Formula, Symmetry, Method, Calculated bandgap energy [eV]
In₂Ga₃As₂P₃, "Imm2, orthorhombic", r2SCAN, 1.0